First-principles data

formula  space group  system  functional  remark  result
monoclinic ordered Cd₀.₆Hg₀.₄Se  Cm, no. 8  tellurium replacing selenium (TeSe) (site 3 of 5), 1 of 15 replaced  PBEsol  -  ΔE_sub 0.37 eV
tetragonal Fr₂AgAuCl₆  I4/mmm, no. 139  neutral silver self-interstitial (Agᵢ), 30-atom supercell, elemental reference states  HSE06  doubtful: it includes the strain energy of another functional's geometry  energy of formation 0.82 eV
cubic Hf₆In₂S  Fm-3m, no. 225  -  HISS  doubtful: the gap is so narrow that the bands may be inverted  me* 0.30 m₀
monoclinic VTaC₂  C2/m, no. 12  -  r²SCAN+SOC  -  DOS within ~0.4 eV of EF 0.433 states/eV per atom